First-principles data

Task: estimate the r²SCAN result for Ga<sub>3</sub>Cu<sub>5</sub>La<sub>2</sub> (Pm, monoclinic).
Answer: density 7.41 g/cm³, energy above competing phases 39 meV/atom, cohesive energy 3.96 eV/atom and states at Fermi level 0.46 per eV per atom

Q: What does r²SCAN give for GaCuOSe (P2<sub>1</sub>/c, monoclinic)?
A: The density is 5.39 g/cm³, the energy above competing phases is 100 meV/atom and the cohesive energy is 4.03 eV/atom.

Q: What does r2SCAN+U give for Sr2LaFe2O7 (I4/mmm)?
A: The density is 5.85 g/cm³, the energy above competing phases is 7 meV/atom and the states at Fermi level is 0.08 per eV per atom.

Q: What does r²SCAN give for Zr<sub>3</sub>C (R-3m, rhombohedral)?
A: The density is 6.28 g/cm³, the energy above competing phases is 82 meV/atom, the cohesive energy is 6.64 eV/atom and the states at Fermi level is 0.86 per eV per atom.